{"compound": "α-quartz silica", "system": "Mg–Sn defect pair (Mg(Si)–Sn(Si)), ground-state configuration in each charge state", "method": "HSEsol", "remark": "not checked against measurements", "(-/2-) CTL above the VBM [eV]": 3.25, "pressure coefficient of the (-1/-2) charge transition level with respect to the valence band edge [meV/GPa]": 66, "pressure dependence of the (-1/-2) level depth below EC, d(EC − ET)/dP [meV/GPa]": 38}
{"compound": "wurtzite AlN", "space_group": "P63mc", "system": "Ca on Al's site next to Zn on Al's site, in its lowest form at each charge", "method": "HSE06", "remark": "the spin is unsure; not checked against measurements", "(+/0) CTL above the VBM [eV]": 0.41, "pressure coefficient of the (+1/0) charge transition level with respect to the valence band edge [meV/GPa]": -2, "pressure dependence of the (+1/0) level depth below EC, d(EC − ET)/dP [meV/GPa]": 45}
{"compound": "a vacancy of Sn beside an adatom of H in free-standing monolayer 1T-SnS2", "method": "HSE06", "remark": "such values missed their lab check", "(+/0) CTL above the VBM [eV]": 1.76, "(+/0) CTL below the CBM [eV]": 0.76, "Fermi-level position of the +1/0 charge-state transition, with the vacuum level as zero [eV]": -5.68, "(0/-) CTL above the VBM [eV]": 1.81, "(0/-) CTL below the CBM [eV]": 0.71, "Fermi-level position of the 0/-1 charge-state transition, with the vacuum level as zero [eV]": -5.63}
{"compound": "luzonite Ga0.75Al0.25As", "space_group": "#215", "system": "Si at the Al position (Si(Al)), alloy with ordered site occupancies", "method": "r2SCAN with HSE06 band edges + a hydrogenic model with r2SCAN's band mass", "remark": "this method missed its lab check", "(+/0) CTL above the VBM [eV]": 1.66, "(+/0) CTL below the CBM [eV]": 0.01}